Calculated properties

## 4H-silicon carbide in P63mc, Sc-F pair (Sc_Si–F_i), 4H polytype, charge +1, spin 1/2, on the quasi-cubic site of Si, about Cs symmetry, nucleus: Si with 4 C at 1.84 to 1.97 Å and 1 Sc at 2.60 Å, 1.88 Å from the atom with the most spin
PBEsol on HSE06 geometries results
remark: the isotropic part lacks core polarization
isotropic ²⁹Si hyperfine coupling a: 11.0 MHz
axial ²⁹Si hyperfine coupling b (A∥ = a + 2b): -0.91 MHz